DFT results

With r2SCAN, we obtain for interstitial H in 4H-SiC [P63mc] (4H polytype, charge +1) (remark: rough, as an atom is too loosely held to be harmonic) a k_stretch(H–C) for the nearest C of 24.1 eV/Å², a k_stretch(H–Si) for the nearest Si of 5.9 eV/Å², a radial H–C force constant k_r (2nd closest neighbouring C atom) of 0.4 eV/Å², a bond-stretching force constant between hydrogen and each of its 2nd to 3rd closest silicon atoms of 2.7 eV/Å² and a k_stretch(H–C) for the 3rd–4th nearest C of -0.1 eV/Å².